Simulation summary

At the r2SCAN+rVV10 level, the ligand transfer F* + HCOOH → HCOO* + HF, which hands HCOO to a top La atom (originally bonded to 9 F) on LaF₃ (0001) surface (1.33 nm² surface cell) (remark: the saddle may be that of another motion) shows a Bader charge of the reacting La atom at the transition state of 2.38 e, a Bader charge of the reacting F atom at the transition state of -0.77 e, a Bader charge of the reacting H atom at the transition state of 0.72 e and a Bader charge of the reacting O atom at the transition state of -1.27 e.

At the r2SCAN+rVV10 level, the ligand transfer Cl* + Zn(C2H5)2 → C2H5* + ZnCl(C2H5), which hands C2H5 to a top La atom (originally bonded to 8 Cl) on LaCl3(10-10) (1.96 nm² cell) shows a Bader charge of the reacting La atom at the transition state of 2.06 e, a Bader charge of the reacting Cl atom at the transition state of -0.73 e, a Bader charge of the reacting Zn atom at the transition state of 0.94 e and a Bader charge of the reacting C atom at the transition state of -0.41 e.